{"formula": "Mo₂WTe₂Se₄", "sg": "P3m1", "xc": "r2SCAN with spin–orbit coupling", "valence spin splitting [meV]": 210, "conduction spin splitting [meV]": 19}
{"formula": "Y2Ni5Cu5", "sg": "Pmmm", "xc": "DFT (r2SCAN)", "absorption of a small sphere in water (400 to 700 nm) [μm²/μm³]": 18, "absorption of a small sphere in water (700 to 1350 nm) [μm²/μm³]": 4.4}
{"formula": "Cd₂Na₃Cl₇", "sg": "Cmc2₁", "xc": "hybrid DFT (HSE06)", "calculated least direct gap [eV]": 4.56, "calculated band gap with spin-orbit coupling [eV]": 4.56}
{"formula": "Co₂LaGe₂", "sg": "I4/mmm", "xc": "DFT (r2SCAN)", "electrons per atom (filled shells, Ge 4s)": 1.4, "band centre from the Fermi level (filled shells, Ge 4s) [eV]": -9.07, "electrons per atom (filled shells, Ge 4p)": 3.0, "band centre from the Fermi level (filled shells, Ge 4p) [eV]": -3.20}
{"formula": "Tutton salt Tl₂Zn(SeO₄)₂·6H₂O", "xc": "r2SCAN shifted to the HSE06 gap", "onset of direct absorption at 1 per μm [eV]": 5.67, "calculated onset above band gap [eV]": 0.24, "onset of direct absorption at 10 per μm [eV]": 5.83, "direct absorption at 589 nm [per μm]": 0.00, "efficiency of an ideal solar cell 0.5 μm thick by direct absorption [%]": 0.0}
{"formula": "HgK₂O₂", "sg": "I4/mmm", "xc": "DFT (r2SCAN)", "electron density of states mass [m_e]": 3.5, "effective density of conduction states at 300 K [per cm³]": 1.7e+20, "distance to the next conduction band [eV]": 1.83, "hole mass [m_e]": 4.6, "hole density of states mass [m_e]": 8.5, "effective density of valence states at 300 K [per cm³]": 6.2e+20}
{"formula": "VP₂O₄Cl₇", "sg": "P1̄", "xc": "r2SCAN+rVV10", "electrons per atom (filled shells, Cl 3p)": 5.2, "band centre from the valence band top (filled shells, Cl 3p) [eV]": -2.03}
{"formula": "NiFe2I6Br2", "sg": "P-3", "xc": "r2SCAN+U+rVV10 shifted to the HSE06 gap", "refractive index at 589 nm (across c)": 2.93, "refractive index at 589 nm (along c)": 2.71}